Crystal & Space group & System & Theory & Remark & Result \\
\hline
α-quartz SiO2 & P3221 & Al on Si's site next to interstitial Li, charge -1, spin 1/2, about C1 symmetry, nucleus: O with 2 Si at 1.60 to 1.63 Å, 3.34 Å from the atom with the most spin & r2SCAN on HSE06 geometries & this charge is never the stable one; in a test radical the isotropic part was over 25% off the all-electron value & ¹⁷O Fermi contact term -105 MHz; ¹⁷O dipolar hyperfine coupling T (A∥ = a$_{iso}$ + 2T) -4.88 MHz \\
beta-Ga2O3 & C2/m & Hg on Ga's site, charge 0, spin 1/2, on the Ga site with 6 O at a mean 2.00 Å, about C1 symmetry, nucleus: O with 2 Ga at 1.84 to 1.95 Å and 1 Hg at 2.14 Å, 2.14 Å from the atom with the most spin & DFT-HSE06 & - & ¹⁷O Fermi contact term -42.8 MHz; ¹⁷O dipolar hyperfine coupling T (A∥ = a$_{iso}$ + 2T) -39.3 MHz; ¹⁷O C$_{Q}$ 6.87 MHz; asymmetry of the EFG tensor 0.54; integrated spin magnetization in the atom's Voronoi volume 0.233 electrons; PAW-sphere s spin population of the atom 0.007 electrons \\
bixbyite Y$_{2}$O$_{3}$ & - & N$_{O}$-N$_{O}$, charge +3, spin 1/2, about C1 symmetry, nucleus: O with 4 Y at 2.28 to 2.31 Å, 3.66 Å from the atom with the most spin & PBEsol on HSE06 geometries & - & ¹⁷O Fermi contact term -3.29 MHz; ¹⁷O dipolar hyperfine coupling T (A∥ = a$_{iso}$ + 2T) -2.97 MHz; ¹⁷O C$_{Q}$ 0.98 MHz; integrated spin magnetization in the atom's Voronoi volume 0.019 electrons \\
ordered Hf$_{0.5}$Zr$_{0.5}$O$_{2}$ & #7 & Sc$_{Hf}$ defect, polar orthorhombic phase, Hf and Zr in alternate (001) planes, charge 0, spin 1/2, about C1 symmetry, nucleus: O with 2 Hf at 2.03 to 2.22 Å and 1 Zr at 2.16 Å, 2.58 Å from the atom with the most spin & PBEsol on HSE06 geometries & a lower, rearranged state exists & ¹⁷O Fermi contact term -9.32 MHz; ¹⁷O dipolar hyperfine coupling T (A∥ = a$_{iso}$ + 2T) -19.9 MHz; ¹⁷O C$_{Q}$ 1.79 MHz; integrated spin magnetization in the atom's Voronoi volume 0.127 electrons \\
m-ZrO$_{2}$ & - & vanadium substituting for Zr, charge +2, spin 1/2, about C1 symmetry, nucleus: O with 3 Zr at 2.15 to 2.22 Å and 1 O at 2.42 Å, with the most spin & PBEsol on HSE06 geometries & a lower, rearranged state exists & ¹⁷O Fermi contact term -25.4 MHz; ¹⁷O dipolar hyperfine coupling T (A∥ = a$_{iso}$ + 2T) -86.4 MHz; ¹⁷O C$_{Q}$ -8.11 MHz; integrated spin magnetization in the atom's Voronoi volume 0.566 electrons \\
monoclinic HfO2 & P21/c & Ba on Hf's site next to Ta on Hf's site, charge 0, spin 1/2, about C1 symmetry, nucleus: O with 3 Hf at 2.05 to 2.12 Å, 2.67 Å from the atom with the most spin & PBEsol on HSE06 geometries & this charge is never the stable one & ¹⁷O Fermi contact term -4.73 MHz; ¹⁷O dipolar hyperfine coupling T (A∥ = a$_{iso}$ + 2T) -5.37 MHz; ¹⁷O C$_{Q}$ -0.46 MHz; integrated spin magnetization in the atom's Voronoi volume 0.033 electrons \\
sapphire (Al$_{2}$O$_{3}$) & - & Hf$_{Al}$-C$_{O}$, charge 0, spin 1/2, about C1 symmetry, nucleus: O with 4 Al at 1.87 to 1.94 Å, 2.83 Å from the atom with the most spin & r2SCAN on HSE06 geometries & in a test radical the isotropic part was over 25% off the all-electron value & ¹⁷O Fermi contact term -5.63 MHz; ¹⁷O dipolar hyperfine coupling T (A∥ = a$_{iso}$ + 2T) -2.17 MHz \\
MgO (magnesium oxide) & #225 & Li$_{Mg}$-Ga$_{Mg}$, charge +1, spin 1/2, about Cs symmetry, nucleus: O with 6 Mg at 2.08 to 2.15 Å, 2.92 Å from the atom with the most spin, mean of 2 alike & DFT-HSE06 & HSE06, which gave the structure, may spread the hole too far & ¹⁷O Fermi contact term -2.69 MHz; ¹⁷O dipolar hyperfine coupling T (A∥ = a$_{iso}$ + 2T) -7.33 MHz; ¹⁷O C$_{Q}$ -0.97 MHz; asymmetry of the EFG tensor 0.32; integrated spin magnetization in the atom's Voronoi volume 0.042 electrons; PAW-sphere s spin population of the atom 0.001 electrons \\
HfSiO$_{4}$ & #141 & Fe$_{Hf}$ defect, charge 0, spin 3, about C1 symmetry, nucleus: O with 1 Si at 1.63 Å, 1 Fe at 2.11 Å and 1 Hf at 2.26 Å, 2.11 Å from the atom with the most spin & PBEsol on HSE06 geometries & the ground state is unsure; not a gapped ground state in this method & ¹⁷O Fermi contact term -13.3 MHz; ¹⁷O dipolar hyperfine coupling T (A∥ = a$_{iso}$ + 2T) -1.24 MHz; integrated spin magnetization in the atom's Voronoi volume 0.135 electrons \\
rutile GeO$_{2}$ & #136 & Zn$_{Ge}$ defect, charge +1, spin 3/2, about C2h symmetry, nucleus: O with 3 Ge at 1.88 to 1.90 Å, 4.8 Å from the atom with the most spin, mean of 2 alike & DFT-HSE06 & - & ¹⁷O Fermi contact term -0.86 MHz; ¹⁷O dipolar hyperfine coupling T (A∥ = a$_{iso}$ + 2T) -1.76 MHz; ¹⁷O C$_{Q}$ 8.15 MHz; asymmetry of the EFG tensor 0.16; integrated spin magnetization in the atom's Voronoi volume 0.028 electrons; PAW-sphere s spin population of the atom 0.001 electrons \\